First-principles data

Compound	Case	Functional	Result
first intermediate along the pathway for aqueous Mo–O cleavage by H₃PO₄ in MoO₃ modeled as the MoO₂(OH)-OMoO₂OH cluster	no further explicit waters, etchant at 1 mol/L, a path on which the metal first binds the new group; at this point: with the bond whole and a new group other than water on the metal	ωB97M-V/SMD//B3LYP-D4	Mo-O Wiberg bond order (bond to the leaving group) 0.71; intrinsic atomic orbital charge on the central Mo 1.93 e; intrinsic atomic orbital charge on the leaving O -0.78 e
second transition state for Mo–O bond cleavage in MoO₂(OH)-OMoO₂OH (MoO₃ cluster model) by H₃PO₄ in aqueous solution	2 further explicit waters, etchant at 1 mol/L, a path on which the metal first binds the new group; at this point: H transfer	ωB97M-V/SMD//B3LYP-D4	Mo-O Wiberg bond order (bond to the leaving group) 0.22; intrinsic atomic orbital charge on the central Mo 1.88 e; intrinsic atomic orbital charge on the leaving O -0.81 e
first transition state (TS1) for HF₂⁻ attack on MoO₂(OH)-OMoO₂OH (a cluster representing MoO₃) leading to Mo–O bond rupture in water	1 further explicit water, etchant at 1 mol/L, a path on which the metal first binds the new group; at this point: Mo-F forms and H transfer	ωB97M-V/SMD//B3LYP-D4	Mo-O Wiberg bond order (bond to the leaving group) 0.77; intrinsic atomic orbital charge on the central Mo 1.93 e; intrinsic atomic orbital charge on the leaving O -0.83 e; Mo-F Wiberg bond order (forming bond) 0.13